Simulation summary

## Zr3Ge4 (space group Cmcm), +2% biaxial strain parallel to (100)
DFT-r2SCAN results
longest distance from Ge to its first shell of neighbours: 3.018 Å
strain normal to the (100) plane: -1.608 %

## V2RuIrRh8 (space group C2/m)
DFT-HSE06 results
density of states within about 0.4 eV of the Fermi level: 0.613 states/eV per atom